DFT results

compound & symmetry & system & functional & result & experiment \\
\hline
Sr2Pb & Cmce & - & DFT (r2SCAN) & density 5.51 g/cm³; energy above competing phases 24 meV/atom; cohesive energy 2.83 eV/atom; states at Fermi level 0.01 per eV per atom & - \\
Bi2Nb3Te5 & I-43m & temperature: 300 & Boltzmann equation in r2SCAN+rVV10 & mean lattice thermal conductivity at 300 K by the Boltzmann equation in r2SCAN 7.04 W/(m K); lattice thermal conductivity in its worst direction at 300 K by the Boltzmann equation in r2SCAN 7.04 W/(m K); ratio of the best direction's lattice thermal conductivity to the worst's at 300 K by the Boltzmann equation in r2SCAN 1.00; mean width of the phonons, as a share of their frequency, at 300 K by the Boltzmann equation in r2SCAN 0.57 %; share of the lattice thermal conductivity that is tunnelling between modes at 300 K by the Boltzmann equation in r2SCAN 2.25 % & - \\
CuNb$_{2}$HS$_{4}$ & Pmma, #51 & - & HSE06+D3 & computed least direct gap 1.39 eV; density 5.33 g/cm³ & - \\
Sn$_{2}$OIF & Ama2, #40 & - & Meep, on r2SCAN with the gap of HSE06 & wire-grid extinction ratio at 248 nm 43.8 dB; wire-grid transmittance at 248 nm 42 % & - \\
HfTiO$_{4}$ & P2/c, #13 & - & DFT (r2SCAN) & shear modulus 67 GPa; Young's modulus 178 GPa & - \\
KOsO$_{3}$ & Pm$\bar{3}$m, #221 & - & DFT (r2SCAN) & volume 11.8 Å³ per atom & - \\
vaterite-type GdBO$_{3}$ & C2/c, #15 & - & DFT (r2SCAN) & density 6.34 g/cm³; energy above competing phases -76 meV/atom; cohesive energy 7.06 eV/atom & - \\
MnFeTi$_{2}$O$_{6}$ & R3, #146 & - & hybrid DFT (HSE06) & formation energy -2.62 eV per atom & - \\
Lu$_{2}$WO$_{6}$ & P2/c, #13 & - & r2SCANh & static dielectric constant 19.8 & - \\
WMoS4 & R3m & - & r2SCAN+rVV10 & formation energy -0.95 eV per atom & - \\
Sc$_{7}$B$_{8}$O$_{3}$ (10$\bar{1}$8) & P$\bar{3}$m1, #164 & - & DFT (r2SCAN) & surface energy 2.29 J/m² & - \\
Zn(OH)$_{2}$·H$_{2}$O & P1, #1 & - & DFT (PBEsol) & largest coupling of a shear thickness vibration 12.2 %; largest transverse coefficient e31,f of a clamped film 0.29 C/m²; largest harvesting figure e31,f²/ε 1.6 GPa & - \\
Ca$_{3}$YPd$_{4}$ & Im$\bar{3}$m, #229 & spin-orbit: if heavy & DFT (r2SCAN) & resistivity at 300 K of a square wire 8 nm wide in r2SCAN, with any correction for spin-orbit coupling 22.7 μΩ cm & - \\
CsPb$_{2}$F$_{6}$ & Fm$\bar{3}$m, #225 & - & r2SCAN+rVV10 & shear modulus 22 GPa; Young's modulus 57 GPa & - \\
SnGeTe$_{2}$ & R3m, #160 & - & DFT (r2SCAN) & bulk modulus 30 GPa & - \\
CaMg5Bi4 & P-3m1 & temperature: 300 & hybrid DFT (HSE06) & lattice thermal conductivity along c at 300 K by the Boltzmann equation in HSE06 1.27 W/(m K) & - \\
BaCd$_{2}$Sb$_{2}$ & Pnma, #62 & temperature: 300 & hybrid DFT (HSE06) & lattice thermal conductivity in its best direction at 300 K by the Boltzmann equation in HSE06 0.89 W/(m K); mean lattice thermal conductivity with one isotope of each element at 300 K by the Boltzmann equation in HSE06 0.60 W/(m K); share of the heat-carrying phonons' scattering that is by four-phonon collisions at 300 K by the Boltzmann equation in HSE06 13.7 %; free path beyond which half of the heat is carried at 300 K by the Boltzmann equation in HSE06 6.3 nm; lattice thermal conductivity along a at 300 K by the Boltzmann equation in HSE06 0.43 W/(m K); lattice thermal conductivity along b at 300 K by the Boltzmann equation in HSE06 0.89 W/(m K) & - \\
MgCd$_{5}$As$_{4}$ & Ibca, #73 & - & r2SCAN+rVV10 & bulk modulus 55 GPa & - \\
NaTaO$_{2}$ (111) & P2$_{1}$/m, #11 & - & DFT (r2SCAN) & surface energy 1.17 J/m² & - \\
ZnSi$_{2}$Se & R3m, #160 & - & DFT (r2SCAN) & formation energy -0.29 eV per atom & - \\
Li$_{2}$Si$_{2}$O$_{5}$ & Imm2, #44 & - & DFT (r2SCAN) & formation energy -2.73 eV per atom & Li2Si2O5 (phase not stated): formation enthalpy = -2560.9 kJ/mol (single crystal, 298.15 K, solution calorimetry) \\
TiIrBe$_{2}$ & Fm$\bar{3}$m, #225 & - & DFT (r2SCAN) & computed band gap 0.00 eV & - \\
MgPdF6 & R-3 & - & DFT (r2SCAN) & formation energy -2.36 eV per atom & - \\
AgCuInGaTe$_{4}$ & I$\bar{4}$, #82 & - & hybrid DFT (HSE06) & computed least direct gap 1.11 eV & - \\
Ag$_{3}$NSeO$_{3}$ & R3c, #161 & - & AMSET without the carriers' screening of phonons (r2SCAN's bands fitted to HSE06's, with spin-orbit coupling) & mobility of holes at 600 K by AMSET 1 cm²/(V s); peak power factor with holes at 600 K by AMSET 3.7 μW/(cm K²); Seebeck coefficient with 10¹⁹ holes per cm³ at 600 K by AMSET 558 μV/K; peak figure of merit with holes at 600 K for an assumed lattice 0.21; mobility of holes at 600 K by AMSET along the second-best axis 1 cm²/(V s); rate at which polar phonons scatter holes in the pure crystal at 600 K 557.2 per ps & - \\
ZrNi$_{2}$BeBC & I4mm, #107 & - & DFT (r2SCAN) & bulk modulus 189 GPa & - \\
ScHfNb4 & P-3m1 & (01-12) surface & DFT (PBEsol) & surface energy 1.93 J/m² & - \\
ErSi & Pnma, #62 & - & DFT (r2SCAN) & density 7.79 g/cm³; energy above competing phases -69 meV/atom; states at Fermi level 0.42 per eV per atom & density = 7.874 g/cm³ (FeB type, X-ray) \\
RbSnBi & C222$_{1}$, #20 & - & DFT (r2SCAN) & volume 39.8 Å³ per atom & - \\
ThMo6Se8 & R-3 & (11-20) surface & r2SCAN+rVV10 & ionization potential 5.23 eV & - \\
K$_{4}$(O$_{2}$)F$_{2}$ & Cmmm, #65 & - & r2SCAN+rVV10 & volume 21.9 Å³ per atom & - \\
Sr2Pt2Au & Immm & - & DFT (r2SCAN) & density 10.64 g/cm³; energy above competing phases 19 meV/atom; cohesive energy 4.54 eV/atom; states at Fermi level 0.32 per eV per atom & - \\